Simulation summary

Compound	System	Theory	Remark	Result
aluminum substituting for indium together with added fluorine near the amorphous HfO<sub>2</sub>/amorphous In<sub>2</sub>O<sub>3</sub> interface	3.0 Å into the a-In<sub>2</sub>O<sub>3</sub> from interface 1	r2SCAN	one site in one model; includes a wider rearrangement of the stack; not checked against measurements	ΔE of the passivation reaction with F<sub>2</sub> molecules as reference, E<sub>F</sub> = midgap of a-In<sub>2</sub>O<sub>3</sub> (ΔE < 0 exothermic) -2.64 eV; energy change on passivation from HF, evolving 1/2 H<sub>2</sub>, with the Fermi level at midgap of amorphous In<sub>2</sub>O<sub>3</sub> (exothermic < 0) 0.18 eV
N-vacancy–2F complex near the interface of a SiO<sub>2</sub> overlayer on the polar GaN faces	at a depth of 1.3 Å in GaN, measured from interface 1 between its Ga face (0001) and SiO<sub>2</sub>	HISS	one site in one model; the defect moves or rebonds away from this site; includes a wider rearrangement of the stack; a lower state of another sort isn't counted; its rebonding leaves an atom further out short of a bond; not checked against measurements	final-minus-initial energy of the passivation reaction, exchanging atoms with molecular F<sub>2</sub>, at E<sub>F</sub> = E<sub>v</sub> + E<sub>g</sub>/2 of GaN -7.45 eV; passivation reaction energy (negative if exothermic) from 2 HF, releasing H2 (Fermi level at mid-gap of GaN) -1.37 eV
carbon substituting for oxygen together with added fluorine near the amorphous SiO<sub>2</sub>/amorphous InGaZnO<sub>4</sub> interface	5.4 Å into the a-InGaZnO<sub>4</sub> from interface 1	r2SCAN	one site in one model; includes a wider rearrangement of the stack; a lower state of another sort isn't counted; an unsure charge correction; not checked against measurements	ΔE of the passivation reaction with F<sub>2</sub> molecules as reference, E<sub>F</sub> = midgap of a-InGaZnO<sub>4</sub> (ΔE < 0 exothermic) -4.88 eV; energy change on passivation from HF, evolving 1/2 H<sub>2</sub>, with the Fermi level at midgap of amorphous InGaZnO<sub>4</sub> (exothermic < 0) -2.06 eV
a regular As-As bond with added 2 F near the interface of Al2O3 on As-terminated GaAs(001)	1.0 Å into the GaAs from interface 1, the upper As-terminated (001) face of GaAs against Al2O3	r2SCAN	one site in one model; the passivant doesn't stay bonded at the defect; the defect moves or rebonds away from this site; not checked against measurements	final-minus-initial energy of the passivation reaction, exchanging atoms with molecular F<sub>2</sub>, at E<sub>F</sub> = E<sub>v</sub> + E<sub>g</sub>/2 of GaAs -9.93 eV; passivation reaction energy (negative if exothermic) from 2 HF, releasing H2 (Fermi level at mid-gap of GaAs) -4.29 eV
aluminum dangling bond with three N neighbours plus an added F atom, near the interface of Si<sub>3</sub>N<sub>4</sub> grown on the polar faces of Al<sub>0.25</sub>Ga<sub>0.75</sub>N	in the Al<sub>0.25</sub>Ga<sub>0.75</sub>N layer, 0.7 Å from its metal-polar (0001) boundary with Si<sub>3</sub>N<sub>4</sub> (interface 1)	r2SCAN	one site in one model; the site was built around H, so may be tight; a lower structure may be missing; not checked against measurements	final-minus-initial energy of the passivation reaction, exchanging atoms with molecular F<sub>2</sub>, at E<sub>F</sub> = E<sub>v</sub> + E<sub>g</sub>/2 of Al<sub>0.25</sub>Ga<sub>0.75</sub>N -5.02 eV; passivation energy using HF, liberating 1/2 H<sub>2</sub>, negative when exothermic, with E<sub>F</sub> at gap centre of Al<sub>0.25</sub>Ga<sub>0.75</sub>N -2.20 eV
near-interface V_O–F defect in the a-SiO<sub>2</sub>/β-Ga<sub>2</sub>O<sub>3</sub>(-201) stack	1.0 Å inside β-phase Ga<sub>2</sub>O<sub>3</sub> from interface #1	r2SCAN	one site in one model; not checked against measurements	passivation reaction energy (negative if exothermic) exchanging atoms with F2 molecules (Fermi level at mid-gap of β-Ga2O3) -4.58 eV; passivation reaction energy (negative if exothermic) from HF, releasing 1/2 H2 (Fermi level at mid-gap of β-Ga2O3) -1.76 eV
C_Si–F complex near the interface between SiO<sub>2</sub> and the polar faces of 4H-SiC	0.8 Å into the 4H-SiC from its (0001) silicon-face interface with SiO<sub>2</sub> (interface 1)	HISS	one site in one model; not checked against measurements	energy change on passivation with the atomic chemical potential set by F<sub>2</sub> molecules and the Fermi level at the center of the 4H-SiC bandgap (negative if energy is released) -4.61 eV; ΔE<sub>r</sub> of passivation by HF releasing 1/2 H<sub>2</sub> (ΔE<sub>r</sub> < 0 exothermic), E<sub>F</sub> = midgap of 4H-SiC -1.57 eV
near-interface V_O–F defect in the a-Al<sub>2</sub>O<sub>3</sub>/β-Ga<sub>2</sub>O<sub>3</sub>(-201) stack	3.1 Å into the a-Al<sub>2</sub>O<sub>3</sub> from interface 1	HSE06	one site in one model; a lower structure may be missing; not checked against measurements	passivation reaction energy (negative if exothermic) exchanging atoms with F2 molecules (Fermi level at mid-gap of β-Ga2O3) -3.44 eV; passivation reaction energy (negative if exothermic) from HF, releasing 1/2 H2 (Fermi level at mid-gap of β-Ga2O3) -0.54 eV